DFT results

Calculations on NaMn2AcF8 (I-4) with r2SCAN+U yield a V/N of 14.4 Å3/atom.
With r2SCAN meta-GGA, we obtain for RuIr (Pmma) a bulk modulus of 362 GPa.
With r2SCAN meta-GGA, we obtain for BaCeW2N6 (Amm2) a calculated spin-orbit-corrected direct band-gap energy of 0.53 eV.
With r2SCAN meta-GGA, we obtain for dichromium nitride (Pbcn) a plasma frequency ωp of 1.17 eV, an RMS Fermi velocity of 2.07 ×10⁵ m/s, a figure of merit ρ0λ of 76.9 ×10⁻¹⁶ Ω m², a minimum plasma energy ħω_p of 0.94 eV, a maximum plasma frequency of 1.29 eV and a product of resistivity and electron mean free path along the most favourable axis of 60.4 ×10⁻¹⁶ Ω m².
With r2SCAN meta-GGA, we obtain for La3Mg4 (I4/mmm) a mean La Bader volume of 33.9 Å^3 and a mean Mg Bader volume of 26.0 Å^3.
Calculations on Sr2MgAg4Ge3 (P-4m2) with r2SCAN meta-GGA yield a Bader partial charge averaged over Sr sites of 1.41 e, a Bader partial charge averaged over Mg sites of 1.46 e, a Bader partial charge averaged over Ag sites of -0.66 e and a Bader partial charge averaged over Ge sites of -0.55 e.
Calculations on MgMn3Pd12 (P4/mmm) with r2SCAN meta-GGA yield a Bader partial charge averaged over Mg sites of 1.62 e, a Bader partial charge averaged over Mn sites of 0.97 e and a Bader partial charge averaged over Pd sites of -0.38 e.
With r2SCAN shifted to the HSE06 gap+SOC, we obtain for Ba4BiAsI2 (P2/m) a refractive index extrapolated to infinite wavelength of 2.54, an optical permittivity ε_opt of 6.44, a refractive index at 589 nm of 2.80, a Δn (long-wavelength limit) of 0.044, a refractive-index anisotropy at 589 nm of 0.150 and a photon energy at which the direct absorption coefficient reaches 1 μm⁻¹ of 1.18 eV.
Calculations on Ag2BiF5 (Pnma) with r2SCAN meta-GGA yield an electron effective mass mn* (density of states) of 2.6 mₑ, an effective conduction band density of states (300 K) of 1.1e+20 cm^-3, an energy separation to the next conduction band of 0.00 eV, a hole effective mass of 6.3 mₑ, a hole DOS mass mdh of 8.7 mₑ and an effective density of states for holes at T = 300 K of 6.4e+20 cm^-3.
Calculations on C5H9NO4 (Ibam) with r2SCAN+rVV10 yield a c-axis hole effective mass of 8.8 mₑ, a b-axis hole effective mass of 9.7 mₑ and a hole eff. mass (a direction) of 21 mₑ.
Calculations on Na2PtBr5 (Cmcm) with r2SCAN+rVV10 yield a Bader partial charge averaged over Na sites of 0.87 e, a Bader partial charge averaged over Pt sites of 0.54 e and a Bader partial charge averaged over Br sites of -0.46 e.
Calculations on Ag2SiTe3 (P21/c) with r2SCAN+rVV10 yield a shear modulus G of 13.7 GPa, a Young's modulus of 36.3 GPa, a lateral contraction ratio ν of 0.33, a ρ of 6.05 g/cm3, a bulk modulus B of 34.8 GPa and a universal anisotropy index (5G_V/GR + KV/KR − 6) of 0.57.
Calculations on HgCd3Se4 (Pmn21) with r2SCAN+SOC yield a ΔSO of 0.32 eV, a spin-orbit-induced spin splitting in the valence band of 0.00 meV, a spin-splitting energy ΔE (CB) of 0.00 meV and a spin-splitting strength α in the conduction band of 0.14 eV Å.
Calculations on PtInF6 (C2/m) with r2SCAN+rVV10 yield a net magnetic moment μ of 0.12 μ_B/atom.
Calculations on La2ScPt3Al4 (P-4m2) with r2SCAN meta-GGA yield a ΔEf of -1.00 eV/atom.
Calculations on Ba2(CO3)F2 (Pbcn) with r2SCAN meta-GGA yield an average electron effective mass of 1.20 mₑ.
With r2SCAN meta-GGA, we obtain for LaSc2MgPt2 (P-3m1) a ρλ product along the least favorable axis of 18.5 ×10⁻¹⁶ Ω m².
Calculations on Mg3Rh3Ge (R-3m) with r2SCAN meta-GGA yield a ΔEf of -0.57 eV/atom.
Calculations on La3SiN (Pnma) with r2SCAN+rVV10 yield a ρλ product along the least favorable axis of 27.9 ×10⁻¹⁶ Ω m².
Calculations on K2NaEuCl6 (R-3m) with r2SCAN+rVV10 yield a V/N of 30.0 Å3/atom.
With HSE06 hybrid DFT, we obtain for GdCm(PO4)2 (I-4m2) a calculated band gap of 7.02 eV.
With r2SCAN+rVV10, we obtain for GdBr2F (P63/mmc) an energy distance to the next-lowest conduction band with the same spin orientation of 0.00 eV, an energy distance to the bottom of the conduction band of opposite spin of 0.68 eV, a hole effective mass of 1.1 mₑ, a hole DOS mass mdh of 1.2 mₑ, an effective density of states for holes at T = 300 K of 3.5e+19 cm^-3 and a ΔE to next VB (same spin) of 0.12 eV.
Calculations on Sr6N3BrF2 (P-3m1) with r2SCAN meta-GGA yield a 2p orbital population per N atom (occupied states) of 4.9, a mean energy of the filled nitrogen 2p states measured from the valence band edge of -0.34 eV, a 4p orbital population per Br atom (occupied states) of 5.7, a mean energy of the filled bromine 4p states measured from the valence band edge of -4.11 eV, a 2p orbital population per F atom (occupied states) of 5.8 and a mean energy of the filled fluorine 2p states measured from the valence band edge of -6.01 eV.
With r2SCAN meta-GGA, we obtain for LaYAu (Amm2) a 5d-projected local density of states at the Fermi level per eV per lanthanum atom of 0.84, a 4f-projected local density of states at the Fermi level per eV per lanthanum atom of 0.10, a 4d-projected local density of states at the Fermi level per eV per yttrium atom of 0.81 and a 5d-projected local density of states at the Fermi level per eV per gold atom of 0.056.